First-principles data

We ran GGA-PBEsol on randomly placed Co atoms on Al sites in Al [Fm-3m] (12.0 per 100 lattice sites, begun with parallel moments) and found that its approx. Al share of PDOS(EF) is 37 % and its approx. Co share of PDOS(EF) is 63 %.

We ran r2SCAN+rVV10 on the etch step CF3I(g) → CF3 (on 1 O and 1 Ti) + I (on 1 Ti), with the surface's Ti-O parted (CF3I breaking its C-I bond) on bare TiO₂ anatase (001) (1.28 nm² slab cell) (remark: not checked against measurements; the surface is metastable, as it has a lower form) and found that its activation barrier relative to the adsorbed state is 1.78 eV, its ΔETS (relative to the separated reactants) is 0.91 eV and its reverse barrier is 3.62 eV.

We ran r2SCAN+rVV10 on the band of the Si-O stretch of OH bonded to Ru and Si (mixed with the C-C stretch of CH2 bonded to two C; 2 modes per cell) at the reacting site after the step Ru(chd)(CO)3 → Ru(chd)(CO)2* + CO (chd = 1,3-cyclohexadiene) on hydroxylated α-cristobalite SiO₂(101) (single silanols, 4.9 OH/nm²) (1.6 nm² per periodic cell) (remark: not checked against measurements; the product may have lower forms) and found that its out-of-plane IR intensity per cell is 120 km/mol.

When MeOH adsorbed on amorphous Ta2O5 with 4.7 OH per nm² (coverage 0.79 per nm², intact) is calculated with r2SCAN+rVV10 (remark: not checked against measurements; one small patch, and a learned potential made the glass; the surface is metastable, as it has a lower form), the adsorption energy, defined as E(adsorbate/surface) − E(surface) − E(free adsorbate) is -1.04 eV.

We ran DD-r2SCAN on Ge on Zn's site in zinc-blende ZnSe [F-43m] (net spin 0 μB at charge +2 and 1 μB at charge +1) (remark: such values missed their lab check) and found that its vertical emission energy for radiative capture of an electron by the defect in charge state +2 is 0.95 eV, its vertical optical ionization energy, electron to the conduction band, initial charge state +1 is 2.15 eV, its Eem for hole capture at q = +1 (vertical, if radiative) is 0.66 eV and its vertical excitation energy from the VBM to the defect level, initial charge state +2 is 1.86 eV.

When an N atom (bonded to 1 H at 1.03 Å, 2 Si at 1.90 to 1.91 Å and 1 Ga at 2.12 Å; 4.0 Å from the defect's centre; 1.4 Å into the amorphous Si3N4 from the interface at the metal face (0001) of Al0.25Ga0.75N) at a Ga dangling bond (backed by three N) (charge +1; 1.1 Å into the Al0.25Ga0.75N from the interface at the metal face (0001) of Al0.25Ga0.75N) in a stack of slab of Al₀.₂₅Ga₀.₇₅N with Si₃N₄-covered polar faces is calculated with PBEsol ΔSCF on HSE06 geometries (remark: atoms' shifts narrowly missed their lab check; one small model of the interface; includes this model's interface dipole), the N 1s core-level shift relative to the mean binding energy inside defect-free Al₀.₂₅Ga₀.₇₅N is 1.93 eV, the initial-state contribution to the N 1s core-level shift relative to the mean line position inside defect-free Al₀.₂₅Ga₀.₇₅N is 1.54 eV and the ΔEB(N 1s), final-state component, referred to the average line inside the Al₀.₂₅Ga₀.₇₅N in the defect-free structure is 0.39 eV.

When a surface Si atom (bonded to 4 Ni and Si, and to C of the adsorbate; level with the adsorbate-free surface's top heavy atom) beside intact adsorbed Ru(EtCp)2 on bare NiSi(010), in the setting Pnma, whose b is the shortest axis (coverage 0.44 per nm²) is calculated with r2SCAN on r2SCAN+rVV10 geometries (remark: the thin slab distorts; the surface is metastable, as it has a lower form; partly dissociated, with a bond stretched by over 18%), the atoms-in-molecules (AIM) charge on Si in the ground state is 0.84 e and the Bader charge of Si with the core hole (hole charge included) is -0.03 e.

We ran r2SCAN+rVV10 on a C atom (bonded to H, 2 C and Pt, and to Mo of the surface) of intact adsorbed Pt(MeCp)Me3 on bare Mo(110) (coverage 0.89 per nm²) (remark: partly dissociated, with a bond stretched by over 18%) and found that its length of the C–H bond is 1.11 Å, its lower end of the C–C bond-length range is 1.50 Å, its largest bond length d(C–C) is 1.52 Å, its length of the C–Pt bond is 2.29 Å, its r(C_ads–Mo_surf) is 2.30 Å and its vertical position with respect to the top non-H surface atom prior to adsorption is 2.3 Å.

When Ti(CH₃)Cl₃ on Al-terminated Al₃Ti(110) is calculated with rev-vdW-DF2, the adsorption zero-point energy difference, adsorbed minus free state is 0.05 eV, the total net Bader charge summed over the adsorbate atoms is -1.74 e, the Δφ on adsorption at 1.4 nm² per adsorbate is 0.13 eV and the highest adsorbate normal-mode frequency (harmonic approximation) is 2998 1/cm.

We ran harmonic transition-state theory on RPBE//rev-vdW-DF2 on the reaction Hf(CH3O)(MeCp)2(CH3)* + H* → Hf(CH3O)(MeCp)(CH3)* + MeCpH* on Si-terminated HfSi(210) (axes b < c < a) (MeCpH: 1-methylcyclopentadiene) (remark: the path may rise further; only an estimate, as no saddle converged) and found that its log10(kf/s⁻¹) at 200 °C, per site at unit coverages is -2.3, its log10(kf/s⁻¹) at 300 °C, per site at unit coverages is 0.5, its log10(kf/s⁻¹) at 400 °C, per site at unit coverages is 2.5 and its common logarithm of the rate constant of the back reaction in s⁻¹ per site, at 300 °C and unit coverages is -4.0.

We ran r2SCAN on r2SCAN+rVV10 geometries on a C atom (bonded to H and 2 C; one of 4 alike) of intact adsorbed benzotriazole on bare monoclinic HfO2(-111) (coverage 0.76 per nm²) (remark: at best metastable, as a reacted form is lower; less sure, as electrons probably drifted into a level that the hole pulls down) and found that its Bader charge of C with the core hole (hole charge included) is -1.24 e and its Bader electron gain ΔN of the adsorbate in response to core ionization (overestimates the transferred charge) is 0.16.

When crystalline BAs (F-43m) containing 3.12 C_As impurities per hundred As sites (1.1×10²¹ cm⁻³) (periodic dopants in charge state q = 0, undoped lattice parameters from r2SCAN, w/o SOC) is calculated with LAK on r2SCAN geometries (remark: not checked against measurements), the doped-to-undoped band velocity ratio at the Fermi surface, corrected for supercell band folding is 0.98, the spectral weight of the unfolded band at the Fermi surface is 97 %, the contribution of carbon orbitals to the band on the Fermi surface (FS) is 1.7 % and the fraction of the band on the replaced host atom prior to doping, at the Fermi surface is 1.7 %.

We ran r2SCAN+rVV10 on a wurtzite Al₀.₆₇Sc₀.₃₃N(0001) film sandwiched between two Mo(110) electrodes under short-circuit boundary conditions (8 cation planes thick, ordered alloy with zigzag chains of the rarer cation, bcc Mo strained to fit the film, abrupt single-domain model, with Al in place of the metal of the electrode's first plane at its top interface) (remark: not checked against measurements; an electrode reconstructed; such voltages were far off in lab checks, mostly with the wrong sign) and found that its built-in bias from the top-minus-bottom electron barrier difference at zero electric displacement is -0.20 V.

We ran optB88-vdW on rev-vdW-DF2 geometries on an ordered monolayer of the silanetriol C4H12O3Si (O-H* + R-Si(OH)3 → O-Si(OH)2R* + H2O, R = butyl) on Si(111), with one OH on each top Si atom (3.91 molecules/nm², 2 per cell) (remark: this kind of calculation missed its lab check; such changes were mostly too negative; the silanes aren't cross-linked) and found that its ΔΦ (vacuum level shift, no band bending) is 0.36 eV.

When an O vacancy near the interface of orthorhombic HfO2(100) on amorphous SiO2 (5.7 Å into the amorphous SiO2 from interface 1, at a site bonded to 2 Si) is calculated with HISS (remark: one site in one model; shallow levels aren't counted; includes a wider rearrangement of the stack), the stable charge q for EF at the VBM of orthorhombic HfO₂ is 2 e and the equilibrium defect charge state for EF at the orthorhombic HfO₂ CBM is -2 e.

We ran HSE on the F-In pair (Fᵢ–In_{Ga}) in wurtzite GaN [P6₃mc] (charge 0, spin 1/2, about C1 symmetry, nucleus: N with 4 Ga at 1.93 to 1.95 Å, 2.77 Å from the atom with the most spin) (remark: this charge is never the stable one) and found that its p-projected spin magnetization within the atom's PAW sphere is 0.033 electrons.

We ran rev-vdW-DF2 on NH₃(ads) on CH₂CHCH₂-precovered Ir(211) with a CH₂CHCH₂ areal density of 1.8 × 10^14 cm⁻² (slab cell with a surface area of 1.09 nm²) and found that its smallest bond length between N of the adsorbate and Ir of the surface is 2.15 Å and its maximum N–H bond distance in the adsorbate is 1.03 Å.

When an O atom (bonded to C; O-C 1.15 Å; one of 2 alike) of intact adsorbed Mo(CO)6 on bare C54-TiSi2(001) (coverage 0.64 per nm²) is calculated with r2SCAN on r2SCAN+rVV10 geometries (remark: the thin slab distorts; the surface is metastable, as it has a lower form; at best metastable, as a reacted form is lower; a charge-transfer final state, so the main line may lie higher), the Bader charge of O with the core hole (hole charge included) is -0.73 e and the Bader electron gain ΔN of the adsorbate in response to core ionization (overestimates the transferred charge) is 0.76.

We ran PBE0-D3(BJ)//ωB97X-D3(BJ) on the gas-phase dissociative electron attachment e⁻ + As(NH2)(NHtBu)2 → As(NHtBu)2⁻ + NH2 (remark: not checked against measurements) and found that its reaction threshold energy from thermochemistry at 0 K is 2.08 eV.

When an O atom (bonded to 1 Al at 1.82 Å and 2 In at 2.09 to 2.28 Å; bonded to the added Al; 3.2 Å into the amorphous In2O3 from the interface) at Al on In's site with added H (charge +3; 4.1 Å into the amorphous In2O3 from the interface) in a stack of amorphous HfO2 on amorphous In2O3 is calculated with HSE06 ΔSCF (remark: atoms' shifts narrowly missed their lab check; one small model of the interface; includes a wider rearrangement of the stack), the ΔBE (O 1s, same atom, with defect minus without) is 1.01 eV.

When Hf replacing Mg (Hf_{Mg}) in periclase (MgO) (charge 0, spin 1, about C2h symmetry, nucleus: O with 5 Mg at 2.02 to 2.18 Å and 1 Hf at 2.22 Å, 2.22 Å from the atom with the most spin, mean of 2 alike) is calculated with HSE, the isotropic ¹⁷O hyperfine constant A_iso is -9.82 MHz, the ¹⁷O dipolar hyperfine coupling T (A∥ = a_iso + 2T) is 2.46 MHz, the CQ(¹⁷O) is 0.47 MHz, the EFG asymmetry (Vxx − Vyy)/Vzz is 0.31, the spin density integrated over the atom's Voronoi cell is 0.091 electrons and the net s-electron spin within the atom's projector augmented-wave sphere is 0.002 electrons.

When a bilayer of GaSe-type GaInS2 (S-Ga-In-S from the bottom) on SnSe2 in AbC BccB stacking (stacking written from the bottom layer up, anion sites capitalized, lattice mismatch fully accommodated by strain) is calculated with HSE06-D3(BJ) on r2SCAN+rVV10 geometries (remark: not checked against measurements; sensitive to the layer spacing, which this method didn't relax), the energy relative to AbC AbbA stacking is 6.80 meV per unit cell.

When the etch step (*Ge)GeF3 + HF(g) → *GeH + GeF4(g) (HF breaking the last Ge-Ge back bond; once the site has reacted with 2 F2) on (2×1) Ge(100) with one fluorine atom chemisorbed on each atom of the surface dimers (A_cell = 1.28 nm²) is calculated with transition-state theory on r2SCAN+rVV10 (remark: this method missed its lab check on barriers; other bonds change too), the log₁₀[k(600 °C)/s⁻¹] for reaction from the adsorbed complex is 2.0.

We ran r2SCAN ΔSCF on r2SCAN+rVV10 geometries on a surface O atom (bonded to H and 2 Zr; donating an H bond to Cl; 0.2 Å below the adsorbate-free surface's top heavy atom) beside the adsorbed product of the step O-H* + TaCl5 → O-TaCl4* + HCl on hydroxylated m-ZrO₂(1̄11) slab with 4.5 bridge-bonded OH per nm² of surface (adsorbed at an areal density of 0.75/nm²) (remark: its lab check passed, but had no case like this; the product may have lower forms) and found that its O 1s core ionization energy (relative to the vacuum level of the surface with no adsorbate, calibrated using one experimental peak) is 535.57 eV, its O 1s BE shift from the substrate signal is 0.91 eV, its initial-state contribution to the O 1s core-level shift relative to the substrate peak is 0.04 eV and its ΔBE_final(O 1s) vs. substrate peak is 0.87 eV.